SCAN predicts that AgRa2ReS6 (space group Fm-3m) (remark: doubtful: it includes the strain energy of another functional's geometry) has a formation energy from the elements of -0.91 eV per atom.
GGA-PBEsol gives orthorhombic SrCa2Te3 (space group Immm) a formation energy from the elements of -1.68 eV per atom.